Simulation summary

When P on O's site in rutile SnO2 (P42/mnm) (charge +3, P relaxed off the site, like an interstitial beside a vacancy) is calculated with DFT (r2SCAN), the distance from P to O (the 3rd nearest O among the neighbors of P and of its starting site) is 3.71 Å and the stretching force constant between P and O (the 3rd nearest O among the neighbors of P and of its starting site) is -0.6 eV/Å².